Sr<sub>4</sub>Mg<sub>3</sub>Zn<sub>5</sub>N<sub>8</sub> in P3m1; r2SCANh; calculated bandgap: 2.01 eV
TaV<sub>5</sub>C<sub>4</sub> in C2/m; r2SCAN, for the best-conducting or the mean polarisation (remark: above a zero of ε1 at 0.95 eV that is too damped to count); lowest plasmon resonance energy (max-conductivity or avg. polarization): 23.53 eV
V<sub>2</sub>CH in I4<sub>1</sub>/amd; r²SCAN; magnetic moment: 0.00 Bohr magnetons per atom
Pt<sub>2</sub>GeP<sub>2</sub>S in Pm; HSE06; lattice thermal conductivity (LTC) along the highest-LTC direction, HSE06-BTE, 300 K: 70.45 W/(m K)
BeAl<sub>2</sub>GeN<sub>4</sub> in I-42m; r²SCAN; B<sub>0</sub>: 206 GPa
GeOsSe (110) in Pmn2<sub>1</sub>; r2SCAN+rVV10; surface energy σ: 1.45 J/m2
FeCoNi<sub>2</sub> in P4/mmm; phonons alone in PBEsol, with the spins held in order, at 300 K; resistivity due to electron-phonon scattering at 300 K: 2.09 micro-ohm cm; electron MFP for e-ph scattering ℓ<sub>e</sub>-ph(300 K): 67.5 nm
tetragonal Nd2PdPtO5 in No. 76; Slack's formula on r2SCAN's elastic constants; lattice thermal conductivity at 300 K from the Slack model: 2.0 W/(m K)
Si<sub>4</sub>B<sub>12</sub>O<sub>13</sub> in P-3m1; r²SCAN; volume per atom: 12.0 Å³/atom
ScMo<sub>2</sub>O<sub>6</sub> in P2<sub>1</sub>; r2SCAN+U; ΔE<sub>f</sub>: -2.53 eV atom⁻¹
HfNbBi2 in Amm2; r2SCAN+D4; magnetic moment: 0.00 Bohr magnetons per atom
V2W in Fd-3m; r²SCAN; crystal density: 11.25 g/cm³; energy relative to competing phases: 8 meV/atom; atomization energy per atom: 5.82 eV atom⁻¹; DOS(E<sub>F</sub>): 0.48 per eV per atom
AgBi<sub>8</sub>Cu<sub>7</sub>O<sub>8</sub>S<sub>8</sub> in P-4m2; r2SCAN+rVV10; crystal density: 8.44 g/cm³; energy relative to competing phases: 9 meV/atom; atomization energy per atom: 3.92 eV atom⁻¹
Sc<sub>2</sub>NbB<sub>5</sub> in Cmcm; r²SCAN; volume per atom: 10.4 Å³/atom
AuBe<sub>2</sub> (11-22) in P6<sub>3</sub>/mmc; r²SCAN; electron work function: 5.05 eV
Ba<sub>4</sub>PdAs<sub>2</sub> in Cc; r2SCAN's bands fitted to HSE06's (with spin-orbit coupling); HSE06 band gap of the underlying bands, including spin–orbit coupling: 1.31 eV
CaZrN<sub>2</sub> in R-3m; Meep, on r2SCAN with the gap of HSE06; wire-grid polarisation extinction ratio for 248 nm light: 17.8 dB; TM transmittance of the wire-grid polarizer at 248 nm: 50 %
SrFeP<sub>2</sub>O<sub>7</sub> in P2<sub>1</sub>/c; r2SCAN+U; crystal density: 3.73 g/cm³; energy relative to competing phases: -6 meV/atom
Cs2ZrTe3 in Cmcm, (311) surface; r²SCAN; surface energy σ: 0.17 J/m2
ScSbSe<sub>3</sub> in Pnma; r2SCAN+rVV10; crystal density: 5.03 g/cm³; atomization energy per atom: 4.14 eV atom⁻¹
ScC in C2/c; anisotropic Eliashberg theory in PBEsol; T<sub>c</sub> obtained by solving the anisotropic Eliashberg equations: 3.9 K
CsBi<sub>3</sub>Ge<sub>2</sub>As<sub>6</sub>O<sub>24</sub> in P-3, temperature: 300; Boltzmann equation in the hybrid HSE06; direction-averaged lattice thermal conductivity κ<sub>lat</sub> at 300 K from the HSE06 phonon BTE: 4.55 W/(m K); lowest principal lattice thermal conductivity κ<sub>lat</sub> at T = 300 K with the HSE06 hybrid functional: 1.28 W/(m K); lattice thermal conductivity anisotropy κ<sub>max</sub>/κ<sub>min</sub> at 300 K (HSE06): 4.8; mean phonon Γ/ω (HSE06, 300 K): 1.3 %; off-diagonal fraction κ<sub>OD</sub>/κ<sub>L</sub> at 300 K from phonon Boltzmann transport at the HSE06 level: 10.19 %
RuW2Te4 in P-1; r2SCAN+rVV10; ΔE<sub>f</sub>: -0.21 eV atom⁻¹
TmCuO<sub>2</sub> in R-3m; r²SCAN; crystal density: 7.54 g/cm³; energy relative to competing phases: 26 meV/atom